First-principles data

We ran r²SCAN+rVV10 on Sr6Te5Se (C2/m, #12) and found that its root-mean-square displacement of selenium atoms along a at 298 K is 0.107 Å, its rms displacement of Se along the b axis at 298 K is 0.106 Å and its rms displacement of Se along c at 298 K is 0.106 Å.